lithium cobalt iron oxide (Li3Co2FeO6) (C2/m) | r2SCAN+U | formation energy -1.71 eV per atom
dysprosium palladium silicide (DyPd2Si) (Pnma) | DFT-PBE | volume 17.7 Å³ per atom